{"formula": "Mn-doped SnO2 (P42/mnm, 4.17% of Sn sites substituted, 1.1×10²¹ cm⁻³)", "case": "periodically doped with neutral impurities, r2SCAN cell parameters from before doping, excluding SOC", "xc": "HSE06 on r2SCAN geometries", "remark": "not checked against measurements", "mean energy of the lowest Mn d resonance in the minority spin channel of the conduction band relative to the VBM [eV]": 4.43, "E_min(Mn d, minority spin, CB) − E_VBM [eV]": 4.13, "top of the lowest spin-minority Mn d-derived band in the CB, measured from the VBM [eV]": 4.75, "occupation of the lowest minority-spin Mn d level in the conduction band [%]": 0.0, "share on Mn of the lowest minority-spin Mn d level in the conduction band [%]": 81}